DFT results

Within r2SCAN, tetragonal HfZr₂Pt (P4/mmm, tetragonal) is found to have a ΔH_f of -0.56 eV atom⁻¹. Within r2SCAN+rVV10, tetragonal CuGa₅Te₈ (P4̄2m, tetragonal) is found to have a modulus of elasticity in shear of 22.9 GPa, a Young modulus of 57.5 GPa, a Poisson's ratio of 0.25, a density of 5.72 g/cm3, a bulk modulus of 39.0 GPa and a Ranganathan–Ostoja-Starzewski anisotropy index of 0.75. Within r2SCAN, tetragonal RuPtAg (P4/nmm, tetragonal) is found to have a mean Bader atomic volume of ruthenium of 13.3 Å^3, a mean Bader atomic volume of platinum of 16.8 Å^3 and a mean Bader atomic volume of silver of 15.6 Å^3. Within r2SCAN, orthorhombic Pd₅Al₂ (Ibam, orthorhombic) is found to have a hyperbolic window width of 0.00 eV and an interband ε_2 averaged over 800–2500 nm of 38. tetragonal Ti₂NiRh₂CuAl₂ (P4̄m2, tetragonal) was studied in r2SCAN, where its mean Bader atomic volume of titanium equals 9.4 Å^3, its mean Bader atomic volume of nickel equals 15.3 Å^3, its mean Bader atomic volume of rhodium equals 22.9 Å^3, its mean Bader atomic volume of copper equals 15.0 Å^3 and its mean Bader atomic volume of aluminum equals 7.1 Å^3. trigonal Rb₃N₂F₉ (P321, trigonal) was studied in r2SCAN+rVV10, where its shortest N–F distance equals 1.40 Å and its shortest Rb–F distance equals 2.59 Å. Within r2SCAN, hexagonal Zr₃FeGa₃Ge₂ (P6̄2m, hexagonal) is found to have a V_zz at the Ga nucleus of -8.87 ×10²¹ V/m², a η_Q(Ga) of 0.13, a Ga NQCC (absolute value) of 36.7 MHz, a Ga NQR frequency ν_NQR (highest line) of 18.4 MHz, a V_zz at the Ge nucleus of -7.50 ×10²¹ V/m² and a η_Q(Ge) of 0.00. monoclinic BaRh₂Si₂ (P2₁/c, monoclinic) was studied in r2SCAN, where its cell volume per atom equals 20.4 A^3/atom. monoclinic Sc₆GeP₂Se₃ (C2/m, monoclinic) was studied in r2SCAN, where its colour parameter L* equals 66, its a* equals 1, its CIE b* equals 4 and its C*_ab equals 4. Within HSE06, triclinic C₁₀H₁₃N₃O₆ (P1, triclinic) is found to have a calculated E_g of 3.93 eV. Within r2SCAN, hexagonal Ca₃MnN₃ (P6₃/m, hexagonal) is found to have a modulus of elasticity in shear of 49.9 GPa, a Young modulus of 126 GPa, a Poisson's ratio of 0.26, a density of 3.25 g/cm3, a bulk modulus of 87.4 GPa and a Ranganathan–Ostoja-Starzewski anisotropy index of 0.21. tetragonal ordered SrMg₀.₂Zn₀.₈ (P4/mmm, tetragonal) was studied in r2SCAN, where its worst-axis resistivity scaling figure of merit ρ_0 × λ equals 19.9 ×10⁻¹⁶ Ω m².